{"compound": "AgCuTi4", "space_group": "P4/mmm, #123", "method": "PBEsol", "lowest optical phonon at the zone centre (negative if imaginary) [cm⁻¹]": 93.37}
{"compound": "PScZr", "space_group": "P4/nmm, #129", "method": "MACE-MPA-0 (machine-learned potential)", "shear modulus (Hill average) [GPa]": 56.46, "Young's modulus (Hill average) [GPa]": 144.5, "elastic constant C11 [GPa]": 149.8, "elastic constant C12 [GPa]": 96.24, "elastic constant C13 [GPa]": 66.29, "elastic constant C33 [GPa]": 232.8}